Computed values

According to DFT (r2SCAN), In2Si (Fm-3m, cubic) has a mean Fermi velocity of 9.170 10⁵ m/s.